Simulation summary

Q: What does DFT-PBE give for the (110) RhCoAl2 surface [P4/mmm] (slab thickness = 8.3 Å)?
A: The density of states within about 0.2 eV of the Fermi energy is 0.536 states/eV per atom and the largest local magnetic moment (spin contribution) is 0.418 Bohr magnetons.

Q: What does DFT-PBEsol give for the (010) ordered W0.6Mo0.4 surface [Fmmm] (slab thickness = 9.0 Å)?
A: The density of states within about 0.2 eV of the Fermi energy is 0.856 states/eV per atom.